crystal, system, method, remark, result
neutral K atom interacting with a neutral Sn atom in vacuum, "lowest-energy electronic solution found, vs. two non-interacting atoms", scalar-relativistic ωB97M-V, not checked against measurements, interaction energy (0.25 Å apart) 9862.8 eV; interaction energy (0.3 Å apart) 6546.5 eV; interaction energy (0.35 Å apart) 4416.7 eV; interaction energy (0.4 Å apart) 3103.6 eV; interaction energy (0.45 Å apart) 2255.6 eV; interaction energy (0.5 Å apart) 1687.8 eV
an isolated pair of neutral S and Sr atoms, "lowest electronic state found, relative to the separate atoms", scalar-relativistic CCSD(T), not checked against measurements, interaction energy (0.2 Å apart) 11183.9 eV; interaction energy (0.25 Å apart) 6854.8 eV; interaction energy (0.3 Å apart) 4468.8 eV; interaction energy (0.35 Å apart) 3084.6 eV; interaction energy (0.4 Å apart) 2231.0 eV; interaction energy (0.45 Å apart) 1638.8 eV
neutral N atom interacting with a neutral Xe atom in vacuum, "lowest-energy electronic solution found, vs. two non-interacting atoms", scalar-relativistic r2SCAN, not checked against measurements, interaction energy (1.8 Å apart) 2.647 eV; interaction energy (2 Å apart) 2.029 eV; interaction energy (2.2 Å apart) 1.340 eV; interaction energy (2.4 Å apart) 0.725 eV; interaction energy (2.6 Å apart) 0.376 eV; interaction energy (2.8 Å apart) 0.183 eV
neutral Al atom interacting with a neutral Sr atom in vacuum, "lowest-energy electronic solution found, vs. two non-interacting atoms", scalar-relativistic PBE0, not checked against measurements, interaction energy (1.8 Å apart) 6.983 eV; interaction energy (2 Å apart) 3.665 eV; interaction energy (2.2 Å apart) 1.677 eV; interaction energy (2.4 Å apart) 0.524 eV; interaction energy (2.6 Å apart) -0.070 eV; interaction energy (2.8 Å apart) -0.296 eV
neutral Be atom interacting with a neutral Na atom in vacuum, "lowest-energy electronic solution found, vs. two non-interacting atoms", scalar-relativistic r2SCAN, not checked against measurements, interaction energy (0.6 Å apart) 91.69 eV; interaction energy (0.7 Å apart) 54.66 eV; interaction energy (0.8 Å apart) 34.04 eV; interaction energy (0.9 Å apart) 22.34 eV; interaction energy (1 Å apart) 15.50 eV; interaction energy (1.1 Å apart) 11.30 eV
an isolated pair of neutral Mg and Sr atoms, "lowest electronic state found, relative to the separate atoms", scalar-relativistic MP2, not checked against measurements, interaction energy (0.25 Å apart) 5413.0 eV; interaction energy (0.3 Å apart) 3533.4 eV; interaction energy (0.35 Å apart) 2412.2 eV; interaction energy (0.4 Å apart) 1719.5 eV; interaction energy (0.45 Å apart) 1271.0 eV; interaction energy (0.5 Å apart) 959.5 eV
neutral Ne atom interacting with a neutral Ga atom in vacuum, "lowest-energy electronic solution found, vs. two non-interacting atoms", scalar-relativistic PBE0, not checked against measurements, interaction energy (2.8 Å apart) 0.041 eV
neutral Mg atom interacting with a neutral Cd atom in vacuum, "lowest-energy electronic solution found, vs. two non-interacting atoms", scalar-relativistic ωB97M-V, not checked against measurements, interaction energy (0.5 Å apart) 1109.3 eV; interaction energy (0.6 Å apart) 632.8 eV; interaction energy (0.7 Å apart) 386.9 eV; interaction energy (0.8 Å apart) 249.1 eV; interaction energy (0.9 Å apart) 161.9 eV; interaction energy (1 Å apart) 103.8 eV